Crystal, System, Functional, Remark, Initial-state Bader charge of Al (no core hole) [e], "Final-state partial charge on Al from Bader analysis, including the charge of the core hole [e]"
amorphous Al2O3 with 7.2 F per nm², "surface Al atom (bonded to 4 O and F; 6.3 Å below the adsorbate-free surface's top heavy atom) beside intact adsorbed MgCp2, coverage 0.90 per nm²", r²SCAN on r²SCAN+rVV10 geometries, "one small patch, and a learned potential made the glass; the surface is metastable, as it has a lower form; partly dissociated, with a bond stretched by over 18%; a bond of the surface opens", 2.51, 3.00